α-cristobalite SiO2(101) with 4.9 single silanols per nm², band of the Si-O stretch of OH bonded to Si (mixed with the motion of the slab's own bonds; one mode per cell) at the reacting site before the step O-HfBr3* + H2S → O-HfBr2(SH)* + HBr (earlier: HfBr4 binds at O-H and loses Br as HBr), 1.6 nm² cell; r²SCAN+rVV10 (remark: such values missed their lab check in r2SCAN+rVV10); harmonic vibrational frequency: 962 1/cm; harmonic frequency with H replaced by D: 942 1/cm
step Ti(CH3)Cl3* + SiI3* → Ti(CH3)Cl2* + SiClI3* on the Si-terminated (021) facet of C49-TiSi2 (axes a < c < b); optB88-vdW//rev-vdW-DF2 (remark: this method puts whole depositions too far uphill; an adsorbed state has a lower form, perhaps behind a barrier; the surface itself rearranges; an adsorbate has partly split); reaction energy relative to isolated adsorbed species, without coadsorbate interactions: 0.20 eV
ordered Mg0.25Zn0.75Se in P-43m, #215, interstitial Ni, atomically ordered alloy; G₀W₀@r²SCAN + r²SCAN relaxation energies (remark: a lower state may be missing; less sure for a partly filled d or f shell; the host's gap may be too narrow; not converged with the cell's size; not checked against measurements); ε(+1/0) − Ev: 2.00 eV
clean (100) facet of the cubic polymorph of TaN (distorted structure), surface Ta atom (bonded to 5 N, and to O of the adsorbate; 0.7 Å below the adsorbate-free surface's top heavy atom; one of 2 alike) beside intact adsorbed W(CO)6, adsorbate coverage of 0.65 per nm²; PBEsol ΔSCF on r²SCAN+rVV10 geometries (remark: its lab check passed, but had no case like this; the thin slab distorts; the surface is metastable, as it has a lower form; a lower magnetic state wasn't used; the slab is probably too thin, so it may be 0.4 eV off); Ta 4f7/2 core-level shift with respect to the substrate line: 0.01 eV